Simulation summary

In3Ga3AlSb7 in Cm, Cd substituting for In (site 2 of 3), 1 in 9 / PET-MAD-S 1.6+D3(BJ) (machine-learned potential) / substitution energy: 0.3 eV
(110)-oriented Cu4BaP2 surface in C2/m, #12, 3.8 Å thick / PET-OMat-S (machine-learned potential) / surface energy: 0.9 J/m²
(100)-oriented RuCaAsF surface in P4/nmm, #129, 4.0 Å thick / DFT-r2SCAN / mean distance to the nearest neighbour: 2.298 Å / distance between the film's outermost nuclei: 2.640 Å / shortest distance between two atoms: 2.254 Å
(001)-oriented ZnRuO4 surface in P2/c, #13, 10.0 Å thick / DFT (LDA) (remark: doubtful: it includes the strain energy of another functional's geometry) / surface energy: 1.5 J/m²
GaIn5P2Sb4 in Pmm2, #25, neutral Ga on the P site (next to 2 Ga and 2 In), 24-atom supercell, referenced to the pure elements / rMS-RPBEl (remark: doubtful: it includes the strain energy of another functional's geometry) / formation energy: 1.1 eV
(110)-oriented AgZrHf surface in I4mm, #107, 4.5 Å thick / DFT-PBEsol / work function: 3.9 eV
SrCuBiSe3 in P21/m, (010) surface, 4.1 Å film / DFT-PBEsol / surface energy: 0.4 J/m²
Ga6Ge5 in R-3c, neutral Ge-on-Ga antisite, 44-atom cell, Ga-rich / GAM (remark: doubtful: it includes the strain energy of another functional's geometry) / formation energy: 0.4 eV
MgNiIn in Pnma / DFT-HSE06 / computed band gap: 0.0 eV
RuSr2NaO6 in P21/c, #14, neutral Na on the Sr site, periodic cell with 40 atoms / HISS / computed gap between filled and empty levels: 1.388 eV / net spin moment of the cell: 3 μB / largest spin moment on one atom: 0.857 μB
YZrZn4 in F-43m, neutral Zn vacancy, 24-atom cell / DFT-r2SCAN / density of states within about 0.4 eV of the Fermi level: 0.873 states/eV per atom
V2S in P4/nmm, sheet, 2 layers / rVV10 / cleavage energy: 0.6 J/m²
(110)-oriented GaCu2Ti3 surface in P4/mmm, #123, 5.9 Å thick / DFT-r2SCAN / surface energy: 1.8 J/m²
MoTa3Si2 in Fmm2, #42 / PET-OMat-S (machine-learned potential) / shear modulus (Hill average): 108.4 GPa / Young's modulus (Hill average): 278.8 GPa / Poisson's ratio (Hill average): 0.286 / longitudinal speed of sound in a polycrystal: 5.461 km/s / transverse speed of sound in a polycrystal: 2.989 km/s / elastic Debye temperature: 395.0 K
Al2Mg2Se3Te2 in P-3m1, #164 / MACE-MPA-0+D3(BJ) (machine-learned potential) / bulk modulus: 37 GPa
TiV3N in P4/mmm / PET-OMAD-S (machine-learned potential) (remark: doubtful: the cell and its end members may not have kept one structure) / energy of mixing from Ti4N and V4N in the Pm-3m structure: 18.95 meV/atom